PET-OMAD-S (machine-learned potential) gives a C_i^{0} center in EuGe2-type CaSi2 [P-3m1] (supercell size: 27 atoms, chemical potential limit: Ca-rich) a defect formation enthalpy ΔHf of 1.53 eV.
PET-OMat-S (machine-learned potential) predicts that a V_Sn^{0} center in rhombohedral Mg2TiSnO6 [R3] (40-site supercell, all Δμ = 0 relative to the elemental phases) has a defect formation enthalpy ΔHf of 9.12 eV.
DFT (PBEsol) predicts that an As_Ga^{0} center in rhombohedral In3GaPAs3 [R3m] (32-site supercell, all Δμ = 0 relative to the elemental phases) has a defect formation enthalpy ΔHf of 1.49 eV.
DFT (r2SCAN) gives a Ru_Co^{0} center in tetragonal Mo2RuCo [P4/mmm] (32-site supercell, all Δμ = 0 relative to the elemental phases) a defect formation enthalpy ΔHf of -0.27 eV.
DFT (PBE) gives an Al_Ga^{0} center in monoclinic GaAl5 [C2/m] (supercell size: 36 atoms, chemical potential limit: Ga-rich) (remark: doubtful: it includes the strain energy of another functional's geometry) a defect formation enthalpy ΔHf of -0.17 eV.
MACE-MPA-0 (machine-learned potential) gives a V_O^{0} center (site 2 of 2) in rhombohedral GaAl3O6 [R3] (40-site supercell, all Δμ = 0 relative to the elemental phases) a defect formation enthalpy ΔHf of 6.21 eV.
SevenNet-l3i5 (machine-learned potential) predicts that a neutral Cd vacancy (site 1 of 2) in Cd4Te3Se [R3m] (under -3% of biaxial strain in the (111) plane, 32-atom cell, from the pure elements) has a defect formation enthalpy ΔHf of 0.89 eV.
PET-OMat-S (machine-learned potential) gives a V_Mg^{0} center in trigonal MgAu2SiO4 [P-3m1] (32-site supercell, all Δμ = 0 relative to the elemental phases) a defect formation enthalpy ΔHf of 7.60 eV.
DFT (LDA) predicts that a v_Si^{0} center (site 3 of 7) in monoclinic VW4Ge3Si7 [Cm] (30-site supercell, all Δμ = 0 relative to the elemental phases) (remark: doubtful: it includes the strain energy of another functional's geometry) has a defect formation enthalpy ΔHf of 2.82 eV.
DFT (PBE) predicts that a Ga_Nb^{0} center in cubic GaNb4Se8 [F-43m] (26-site supercell, all Δμ = 0 relative to the elemental phases) has a defect formation enthalpy ΔHf of 1.43 eV.
PBE+D3(BJ) gives a V_Sb^{0} center (next to 2 Se and 4 Te) in triclinic Sb4SeTe5 [P-1] (30-site supercell, all Δμ = 0 relative to the elemental phases) a defect formation enthalpy ΔHf of 1.68 eV.
rev-vdW-DF2 gives a W_i^{0} center in 2H-WSe2 (supercell size: 24 atoms, chemical potential limit: Se-rich) (remark: doubtful: the cells may differ in a second way, such as a distortion that only some of them made, so their differences needn't come from the stated change) a defect formation enthalpy ΔHf of 7.42 eV.
PBEsol+D3(BJ) gives a Si_C^{0} center (site 3 of 3) in monoclinic SiC [C2] (supercell size: 30 atoms, chemical potential limit: C-rich) (remark: doubtful: it includes the strain energy of another functional's geometry) a defect formation enthalpy ΔHf of -1.64 eV.
PBE+D3(BJ) predicts that a H_i^{0} center in trigonal Pt3S2Se4 [P-3m1] (36-site supercell, all Δμ = 0 relative to the elemental phases) has a defect formation enthalpy ΔHf of 0.61 eV.
DFT (r2SCAN) gives an O_i^{0} center in tetragonal YPtGa3 [I-4m2] (25-site supercell, all Δμ = 0 relative to the elemental phases) a defect formation enthalpy ΔHf of -2.44 eV.
DFT (PBEsol) predicts that a neutral O interstitial in WO3 [P4/nmm] (32-atom cell, O-rich) has a defect formation enthalpy ΔHf of 3.37 eV.